{"compound": "W3ZrS7Te", "space_group": "P3m1", "method": "SOGGA", "DOS within ~0.4 eV of EF [states/eV per atom]": 0.157}
{"compound": "Sb4SSe3Te2", "space_group": "R3m", "method": "sX-LDA", "calculated lowest direct bandgap [eV]": 0.540}
{"compound": "Ta2MoSe4Te2", "space_group": "P3m1", "system": "+3% biaxial strain in the (0001) plane", "method": "MVS", "DOS within ~0.2 eV of EF [states/eV per atom]": 0.679}
{"compound": "C4H6", "space_group": "C2/m", "system": "-0.75% biaxial strain in the (001) plane", "method": "LDA", "strain energy [meV per atom]": 0.103, "direction-averaged in-plane stress σip (positive for tension) [GPa]": -0.294}